v2-sregTM run on hexagonal OZr finished: theoretical Eg = 0.00 eV
DFT-HSE06 run on (010)-oriented AlAuCaSr surface in Amm2, 8.7 Å film finished: theoretical Eg = 0.00 eV
r2SCAN+SOC run on (100)-oriented Ag2BaGaGe surface in P4/nmm, 9.1 Å film finished: theoretical Eg = 0.00 eV
HISS run on Cl3Co in C2/m, atomically thin sheet, 1 layer finished: theoretical Eg = 4.13 eV
r2SCAN+SOC run on HgLaPd2Zn in F222 finished: theoretical Eg = 0.00 eV
DFT-HSE06 run on (100)-oriented Co3Pt surface in I4/mmm, 3.6 Å film finished: theoretical Eg = 0.00 eV
DFT-HSE06 run on (001)-oriented HfS2 surface in Fd-3m, 7.7 Å film finished: theoretical Eg = 1.64 eV [observed: bulk HfS2 (phase not stated): band gap = 1.96 eV (single crystal, 298 K, indirect, E perpendicular to c, optical transmission)]
r2SCAN+rVV10 run on (110)-oriented RuSn4 surface in Ccce, 11.0 Å film finished: theoretical Eg = 0.00 eV
DFT-PBEsol run on ordered Ga0.75Al0.25P0.5Sb0.5 in Cm finished: theoretical Eg = 0.00 eV
rMS-RPBEl run on ordered In0.875Ga0.125Se in R3m finished: theoretical Eg = 0.80 eV
HISS+SOC run on Al5P4Sb in I-4 finished: theoretical Eg = 2.26 eV
WC run on BCaRu in P4/nmm finished: theoretical Eg = 0.00 eV
DFT-HSE06 run on (100)-oriented Ca2SrZn2 surface in Cmmm, 4.4 Å film finished: theoretical Eg = 0.00 eV
HSE06+D3 run on MoReS6Ta in Cm, atomically thin sheet, 2 layers finished: theoretical Eg = 1.44 eV
SCAN+rVV10 run on (100)-oriented Ge2SiSn3 surface in I-4m2, 8.6 Å film, hydrogen-capped finished: theoretical Eg = 0.93 eV
DFT-HSE06 run on (100)-oriented ordered Cd0.5Zn0.5S surface in Pmn21, 5.9 Å film finished: theoretical Eg = 3.29 eV
DFT-HSE06 run on Ti2CAs in R-3m, (11-20) surface, 4.8 Å film finished: theoretical Eg = 0.00 eV
DFT-PBEsol run on IrCo4Ni2 in R3m, (11-20) surface, 3.8 Å film finished: theoretical Eg = 0.00 eV
DFT-r2SCAN run on AuBa3 in Cmcm finished: theoretical Eg = 0.00 eV
DFT-r2SCAN run on (10-10)-oriented CdSe4Sn3 surface in R-3m, 3.6 Å film (remark: doubtful) finished: theoretical Eg = 0.55 eV
PBEsol+DMFT run on (110)-oriented NbW4 surface in C2/m, 4.2 Å film finished: theoretical Eg = 0.00 eV
DFT-PBEsol run on (110)-oriented AgAl5Ni4 surface in P4/mmm, 6.1 Å film finished: theoretical Eg = 0.00 eV
DFT-HSE06 run on Ag2Au8Sc, (100) slab, about 14 Å thick (on the ordered crystal's own axes), with Cu for the outermost Ag finished: theoretical Eg = 0.00 eV
WC run on AlBaCu2 in R-3m finished: theoretical Eg = 0.00 eV